Pt₂LaMg₂ (#123), neutral V_Mg, 30 atoms per supercell by r²SCAN => average outward breathing displacement of the defect's nearest neighbours -0.036 Å, largest host-atom relaxation distance 0.129 Å
Ga₅Mg (#155), neutral Ga_Mg, 24 atoms per supercell by GGA-PBEsol => average outward breathing displacement of the defect's nearest neighbours -0.021 Å, largest host-atom relaxation distance 0.053 Å